Crystal & Case & Theory & Mean-square total spin ⟨S²⟩ at a distance of 2.2 Å & Mean-square total spin ⟨S²⟩ at a distance of 2.4 Å \\
\hline
Zn–Sn pair (neutral atoms, isolated) & lowest electronic state found, spin-unrestricted & scalar-relativistic r2SCAN & 2.01 & 2.01 \\